O-MoH(C$_5$H$_5$)$_2$*-modified a-HfO$_2$ (6.7 OH per square nanometre), the chemisorbed product of O-H* + MoCp2H2 → O-MoH(C$_5$H$_5$)$_2$* + H$_2$, reaction MoH(C5H5)2* + H2 → MoH2(C5H5)* + CpH, 1.19 nm² cell by optB88-vdW//r2SCAN+rVV10 (remark: not checked against measurements; one patch of a glass that a learned potential made; the reference surface relaxed to a lower form) -> E(adsorbed products) − E(separated reactants) 0.41 eV, reaction energy from the separated reactants to the separated products 1.44 eV, reaction energy including product desorption, relative to the separated reactants, with the surface annealed 0.94 eV, desorption energy of the gaseous by-product 1.03 eV
pristine Ru(0001), reaction CCTBA → C12H9Co2O6* + H* (by C-H scission; CCTBA = dicobalt hexacarbonyl tert-butylacetylene) at a full inhibitor layer of (dimethylamino)trimethylsilane (bound by SiMe3(NMe2) → SiC5H14N* + ½ H2; 1.9 per nm²), 1.57 nm² cell by r2SCAN+rVV10 (remark: not checked against measurements; other bonds change too; the inhibitors move aside, over an unknown barrier) -> E(adsorbed products) − E(separated reactants) -3.30 eV
bare TiN(100), reaction GaMe3 → C3H8Ga* + H* (by C-H scission, on the surface's metal atoms; GaMe3 = trimethylgallium) at a full inhibitor layer of aniline (bound by aniline → C6H6N* + ½ H2; 4.5 per nm²), 1.78 nm² cell by r2SCAN+rVV10 (remark: not checked against measurements; other bonds change too) -> E(adsorbed products) − E(separated reactants) 1.28 eV
a-SiO$_2$ with a surface OH coverage of 4.1 per nm², reaction Mo(MeCp)(CO)2(NO) → Mo(MeCp)(CO)(NO)* + CO (Mo(MeCp)(CO)2(NO) = dicarbonyl(methylcyclopentadienyl)(nitrosyl)molybdenum) at a full inhibitor layer of (dimethylamino)trimethylsilane (bound by SiMe3(NMe2) + H* → SiC3H9* + C2H7N; 2.8 per nm²), less one molecule per cell,, 1.45 nm² cell by ωB97M-V//r2SCAN+rVV10 (remark: not checked against measurements; one patch of a glass that a learned potential made; the slab has a lower form) -> E(adsorbed products) − E(separated reactants) 0.36 eV, reaction energy from the separated reactants to the separated products 0.56 eV
pristine Cu(111), reaction [C5H4N]* + Ru(PhEt)(Et-chd) → [C5H4N]Ru(PhEt)* + Et-chd (Ru(PhEt)(Et-chd) = (1-ethyl-1,4-cyclohexadiene)(ethylbenzene)ruthenium) at a full inhibitor layer of pyridine (bound by pyridine → C5H4N* + ½ H2; 4.7 per nm²), less one molecule per cell,, 1.48 nm² cell by optB88-vdW//r2SCAN+rVV10 (remark: not checked against measurements) -> reaction energy from the separated reactants to the separated products 0.19 eV